Calculated properties

low-density amorphous InGaZnO$_4$ (4.75 g/cm³), O atom (neighbours Ga at 1.82 Å (which has 3 O), Ga at 1.89 Å (4 O), In at 2.22 Å (5 O); 2.98 Å from the defect) at an O vacancy (charge +2; the missing O was bonded to 1 Ga and 2 Zn; nearest metals Ga at 2.5 Å, Zn at 2.8 Å, Zn at 2.9 Å, In at 3.0 Å and Ga at 3.7 Å), 1 eV broadening applied, energy calibrant: measured ZnO peak | r2SCAN with a full core hole (remark: such values missed their lab check; a learned potential made the glass) | onset of the O K-edge absorption (where the cross-section reaches 0.25 Mb) 531.46 eV | centroid of the O K-edge absorption (over 528 to 548 eV) 538.49 eV | peak energy of the O K-edge absorption (1st of 4 peaks) 533.2 eV | peak energy of the O K-edge absorption (2nd of 4 peaks) 536.7 eV | peak energy of the O K-edge absorption (3rd of 4 peaks) 539.6 eV | peak energy of the O K-edge absorption (4th of 4 peaks) 544.1 eV